Calculated properties

PBEsol run on TaNbO5 [Pmm2] finished: lattice parameter a = 3.832 Å, b lattice parameter = 12.96 Å, c = 3.902 Å
mBJ run on Ge3Si3N8 [P-6], neutral missing germanium atom (v_{Ge}), 28-atom cell finished: net spin magnetisation per cell = 4 Bohr magnetons, largest local magnetic moment (spin contribution) = 0.614 Bohr magnetons
LAK run on In2GaAlAs4 [Cm], (010) surface, 10.5 Å film finished: ionisation energy = 5.31 eV
r²SCAN+rVV10 run on NiO8ICl [R3], 2D slab, 2 layers finished: cleavage energy = 0.25 J m⁻²
PW91 run on Ru, (10-10) surface slab, about 7 Å thick, with Pt for the outermost Ru finished: electron work function = 5.51 eV
vdW-DF-cx run on CaCu5 [P6/mmm] finished: volume per atom = 14.7 Å³/atom
SevenNet-0 (machine-learned potential) run on CsRbSnCl6 [F-43m] finished: volume per atom = 33.4 Å³/atom
PBEsol run on Pb4SnSe5 [C2/m], neutral Se vacancy (site 1 of 3), 30-atom cell, from the pure elements finished: formation enthalpy = 2.14 eV
PBEsol run on TiGeSi [C2/c], (001) surface, 4.3 Å film finished: calculated energy band gap = 0.00 eV
PBE run on Zr2CN [P4/mmm], (110) surface, 4.7 Å film finished: electron work function = 2.66 eV
revPBE run on RuNi, (100) surface slab, about 8 Å thick ({111} on the underlying cubic axes) finished: average DOS within approximately ±0.2 eV of the Fermi level = 1.421 states/eV per atom
r2SCAN run on ZrVS4 [P-6m2], phosphorus on the sulfur site (P_{S}) (next to 3 Zr), under +1% of biaxial strain in the (0001) plane, 1 in 16 (remark: doubtful: it includes the strain energy of another functional's geometry) finished: substitution energy E_sub = 2.73 eV
PET-OMAD-S (machine-learned potential) run on Ga4TeSeS2 [Pm] finished: maximum phonon frequency at Γ (simulation cell) = 354.4 cm⁻¹
r2SCAN run on InGaS2 [P6_3mc], 2D slab, 1 layer (remark: doubtful: it includes the strain energy of another functional's geometry) finished: formation energy = -0.72 eV/atom
r²SCAN+D3(BJ) run on AlSe [P-6m2], phosphorus on the selenium site (P_{Se}) (site 2 of 2), 1 in 16 finished: lattice parameter a = 3.755 Å, c = 16.10 Å, avg. dopant–NN distance (3 neighbors) = 2.312 Å, change in cell volume per atom = -1.153 %
PBE+D3 run on As2Se3 [P2_1/c], 2D slab, 2 layers finished: EA = 3.78 eV
AM05 run on Mg2Cu3Si [P6_3/mmc], (10-10) surface, 4.3 Å film (remark: doubtful) finished: average DOS within approximately ±0.2 eV of the Fermi level = 0.459 states/eV per atom
r²SCAN+D3(BJ) run on Bi2O2Se [I4/mmm], P substituting for Se, 1 in 5 (remark: doubtful) finished: net spin magnetisation per cell = 1 Bohr magnetons
r2SCAN run on AlIn [P4/mmm] (remark: doubtful) finished: average DOS within approximately ±0.4 eV of the Fermi level = 0.406 states/eV per atom
r2SCAN run on PdZnAl4 [R-3m], (11-20) surface, 8.3 Å film (remark: doubtful: it includes the strain energy of another functional's geometry) finished: surface energy = 1.27 J m⁻²
PET-OMat-S (machine-learned potential) run on hexagonal ZnS, (10-10) surface, 6.7 Å film finished: surface energy = 0.36 J m⁻²
PBE run on NiFe, (101) surface slab, about 10 Å thick ({111} on the underlying cubic axes), with Mn for the outermost Fe finished: magnetic moment per atom = 1.84 μB/atom
r2SCAN run on Mg2SSe [P-4m2], iodine on the selenium site (I_{Se}), 1 in 8 finished: lattice parameter a = 4.127 Å, c = 5.839 Å, avg. dopant–NN distance (4 neighbors) = 2.953 Å, change in cell volume per atom = 2.218 %
SCAN run on Pb2ZrTiO6 [Pmm2] finished: calculated energy band gap = 2.66 eV